{"compound": "W monomer on Cu(111) with a quarter of the first-layer atoms replaced by Cr", "method": "DFT (PBEsol)", "remark": "functionals disagree on its spin; the added element's arrangement is assumed", "d_min(adatom–Cr) at the lowest-energy adsorption site [Å]": 1.95, "adatom z coordinate at its ground-state site, with the clean surface's topmost atom at z = 0 [Å]": 1.46, "atoms-in-molecules (AIM) charge at the lowest-energy site [e]": 0.19, "absolute Hirshfeld spin moment of the adatom at its most stable site [μB]": 0.25}